Crystal  Space group  Case  Theory  Remark  Typical nearest-neighbour Pt–Pt separation [Å]  Typical shortest Pt–Al distance for each Pt atom [Å]  Typical nearest-neighbour Al–Al separation [Å]
platinum dialuminide  Fm-3m  antisite disorder, long-range order parameter S = 0.00, with 1 fully ordered and 0 fully disordered  PBEsol  the lattice partly rebuilt itself on relaxing; a cell changed shape, which a film might not allow  2.88  2.48  2.70